Calculated properties

MACE-MPA-0 (machine-learned potential) run on Sn2Ge2Te3Se, sheet finished: mixing energy relative to isostructural SnGeSe2 and SnGeTe2 sheets = 0.439 meV/atom